rhombohedral Pb2Sc2STe4 (space group R3m) | r²SCAN (remark: doubtful: it includes the strain energy of another functional's geometry) | enthalpy of formation: -0.96 eV atom⁻¹
cubic Ba2NbSnO6 (space group Fm-3m) | TPSS | enthalpy of formation: -2.56 eV atom⁻¹
orthorhombic MgZn2S2Te (space group Imm2) | PBEsol+D3 (remark: doubtful: it includes the strain energy of another functional's geometry) | enthalpy of formation: -0.78 eV atom⁻¹
SiBiTe3 (space group R-3) | HSE06+D3(BJ) | enthalpy of formation: -0.20 eV atom⁻¹
monoclinic AgInSe2O8 (space group C2/m) | MACE-MPA-0 (machine-learned potential) | enthalpy of formation: -0.94 eV atom⁻¹
monoclinic Ga3AlN2As2 (space group Cm) | GGA-PBEsol | enthalpy of formation: -0.28 eV atom⁻¹
VB3 (space group R-3m) | HSE (remark: doubtful: it includes the strain energy of another functional's geometry) | enthalpy of formation: -0.44 eV atom⁻¹
Sc3Pb2 (space group R-3m) | r²SCAN | enthalpy of formation: -0.35 eV atom⁻¹
rhombohedral CdHg2Mn2O5 (space group R3m) | r2SCAN+rVV10 (remark: doubtful: it includes the strain energy of another functional's geometry) | enthalpy of formation: -1.09 eV atom⁻¹
tetragonal ScTiZn (space group P4/nmm) | GGA-PBEsol | enthalpy of formation: -0.19 eV atom⁻¹
hexagonal NbNi6Ge (space group P-6m2) | r2SCAN+rVV10 (remark: doubtful: it includes the strain energy of another functional's geometry) | enthalpy of formation: -0.20 eV atom⁻¹
tetragonal LaYAg2 (space group P4/mmm) | PET-OMat-S (machine-learned potential) | enthalpy of formation: -0.31 eV atom⁻¹
monoclinic In2Ga5P4As3 (space group Cm) | GGA-PBEsol | enthalpy of formation: -0.30 eV atom⁻¹
cubic Ti2NiAg (space group Fm-3m) | RPA@r2SCAN | enthalpy of formation: -0.01 eV atom⁻¹
LiMgHgBi (space group F-43m) | WC | enthalpy of formation: -0.47 eV atom⁻¹
tetragonal BaCaZn (space group P4/mmm) | OFR2 (remark: doubtful: it includes the strain energy of another functional's geometry) | enthalpy of formation: -0.11 eV atom⁻¹